Calculated properties

At the MACE-MPA-0 (machine-learned potential) level, Ba2SiGeO6 (P21) shows an energy of formation of -2.78 eV/atom. According to GGA-PBEsol, a neutral Zr vacancy in ZrTiSi2 (Pmc21) (32-atom cell, from the pure elements) has a defect formation energy of 3.79 eV. At the revPBE level, the WP(11-20) surface (P-6m2) (6.4 Å thick) shows a density of states within about 0.2 eV of the Fermi level of 0.582 states/eV per atom. At the GGA-PBE level, a neutral N-site vacancy in Y3AlN4 (P-43m) (32-atom supercell) (remark: doubtful) shows a net spin moment of the cell of 0.333 μB and a largest spin moment on one atom of 0.108 μB.